r2SCAN ΔSCF run on amorphous In-Ga-Zn oxide (In:Ga:Zn = 10:1:1), O atom (neighbours Ga at 1.88 Å (which has 4 O), In at 2.09 Å (5 O), In at 2.18 Å (5 O), In at 2.58 Å (6 O); 2.48 Å from the defect) at an O vacancy (charge +2; the missing O was bonded to 3 In; nearest metals In at 2.3 Å, In at 2.3 Å, In at 2.5 Å, In at 3.1 Å and In at 3.2 Å) (remark: not checked against measurements; a learned potential made the glass; without the cell's charged background, about 0.2 eV higher per unit of positive charge) finished: E_B(O 1s) − ⟨E_B(O 1s, defect-free film)⟩ = 0.67 eV
PBEsol ΔSCF on r2SCAN+rVV10 geometries run on Ru(0001) (clean surface), O atom (in C4H10AlO; bonded to C and Al, and to Ru of the surface) of reacted AlMe2(OiPr) (split into C4H10AlO (on Ru) and CH3 (on Ru)), coverage 0.99 per nm² (remark: not checked against measurements; other products may be lower) finished: core-level O 1s binding-energy shift (relative to O bonded to C and Al in gaseous AlMe2(OiPr), after adding the adsorbate-free surface's work function) = -0.48 eV
LAK ΔSCF on r2SCAN geometries run on amorphous InGaZnO4, O atom (neighbours In at 2.16 Å (which has 6 O), In at 2.19 Å (6 O), In at 2.20 Å (4 O), In at 2.24 Å (6 O); 3.47 Å from the defect) at interstitial H (charge -1; as H on metal; nearest metals Zn at 1.8 Å, In at 1.8 Å, In at 2.6 Å, In at 3.2 Å and Ga at 3.3 Å) (remark: not checked against measurements; a learned potential made the glass; usually not the lowest form at this charge; includes a lasting rearrangement of the glass; without the cell's charged background, about 0.2 eV higher per unit of positive charge) finished: E_B(O 1s) − ⟨E_B(O 1s, defect-free film)⟩ = -0.56 eV
LAK ΔSCF on r2SCAN geometries run on metal-insulator-metal stack (amorphous ZrO2, TiN(001) electrodes), O atom (bonded to 2 Zr at 1.94 to 2.02 Å with an angle of 110°; 3.8 Å into the amorphous ZrO2 from the electrode's outer plane) in a stack (remark: atoms' shifts narrowly missed their lab check; one small model of the interface; the stack has a lower, rebuilt form; the shift's zero is unsure by a few tenths of an eV) finished: O 1s peak shift toward higher binding energy from the average position in a-ZrO2 at 3 to 5.5 Å from the metal surface = -0.94 eV
PBEsol ΔSCF on r2SCAN+rVV10 geometries run on Rh(111) (clean surface), O atom (bonded to 3 Rh of the surface) of reacted O3 (split into O (on Rh) and O2 (on Rh)), coverage 1.01 per nm² (remark: not checked against measurements; other products may be lower) finished: shift in the oxygen 1s binding energy with respect to oxygen bonded to oxygen in gaseous O3, once the adsorbate-free surface's work function is added = -6.31 eV
r2SCAN ΔSCF on r2SCAN+rVV10 geometries run on Si(100)-(2×1) with every dimer capped by one OH and one H, the OH groups aligned on one side of the row, O atom (in ClMoO2; bonded to Mo; one of 2 alike) of the adsorbed product of the step O-H* + MoO2Cl2 → O-MoO2Cl* + HCl, coverage 0.85 per nm² (remark: not checked against measurements; the product may have lower forms; less sure, as electrons probably drifted into a level that the hole pulls down) finished: ΔBE(O 1s) vs. O bonded to Mo in MoO2Cl2(g) = -3.10 eV, screening contribution to the O 1s binding energy shift with respect to O bound to Mo in gaseous MoO2Cl2 = -2.06 eV
HSE06 ΔSCF on r2SCAN geometries run on amorphous In-Zn oxide (In:Zn = 5:1), O atom (neighbours Zn at 2.08 Å (which has 4 O), In at 2.09 Å (5 O), In at 2.17 Å (5 O), In at 2.37 Å (6 O)), defect-free, quenched sample 1 (remark: not checked against measurements; a learned potential made the glass) finished: E_B(O 1s) − ⟨E_B(O 1s, defect-free film)⟩ = 0.50 eV
PBEsol ΔSCF on HSE06 geometries run on SiO2 layer on the (110) surface of silicon, O atom (bonded to 2 Si at 1.62 Å with an angle of 121°; 5.1 Å into the amorphous SiO2 from the interface) in a stack (remark: atoms' shifts narrowly missed their lab check; one small model of the interface) finished: O 1s CLS vs. mean BE inside a-SiO2 = -0.08 eV, initial-state contribution to the O 1s core-level shift relative to the mean line inside the amorphous SiO2 = -0.08 eV, final-state screening component of the O 1s XPS shift from the mean line in the bulk-like region of the amorphous SiO2 = 0.00 eV